## NaMoO3 (Cmcm), (010) surface plane
r2SCAN results
work function: 3.16 eV

## BaCo2Ge2 (I4/mmm)
r2SCAN results
largest atomic moment: 1.32 μB
magnetisation: 0.00 T
size of the spin polarisation at Fermi level: 0.00 %
lead of parallel spins over the best other order: -30 meV per magnetic atom